DFT results

We ran DFT-HSE06 on AlLiO2 in P63/mmc, no. 194 and found that its computed band gap is 5.5 eV. When NbYBa2O6 in Fm-3m, no. 225 ((111) biaxial strain, ε = -0.5%) is calculated with RPBE, the energy relative to the unstrained cell is 0.643 meV/atom and the mean in-plane stress, positive in tension is -1.113 GPa. We ran PET-OMAD-S (machine-learned potential) on TiZrC2 in Pmmn, no. 59 (remark: doubtful: it relaxed to a cell whose proportions differ from the given one's by over 8%; without LO-TO splitting) and found that its highest zone-center phonon frequency is 799 cm⁻¹. We ran PBE+D3 on a sheet of Sb2SeTe2 (-1.5% biaxial strain in its plane) (remark: doubtful) and found that its ionization potential is 5.4 eV.